DFT results

Task: estimate the PET-OMAD-S (machine-learned potential) result for famatinite (Cu3SbS4) (+0.5% [001] uniaxial strain).
Answer: energy relative to the unstrained structure 0.054 meV per atom and uniaxial tensile stress (negative in compression) 0.182 GPa

Q: What does PET-OMAD-S (machine-learned potential) give for ordered Rb1.5K0.5ZnPb (Pm, #6) (under biaxial strain of -2.25% in the (001) plane, other dimensions fixed)?
A: The energy relative to the unstrained structure is 3.029 meV per atom and the mean biaxial stress (tension positive) is -0.576 GPa.

Task: estimate the MEAM (force field) result for intermetallic CrMn2Co (Fm-3m, #225) (+2.4% biaxial strain parallel to (110)).
Answer: energy relative to the unstrained structure 10.98 meV per atom and mean biaxial stress (tension positive) 5.889 GPa

Task: estimate the r²SCAN+rVV10 result for MoW3Te8 (Imm2) (-1% biaxial strain in the (010) plane).
Answer: energy relative to the unstrained structure 2.662 meV per atom and mean biaxial stress (tension positive) -1.628 GPa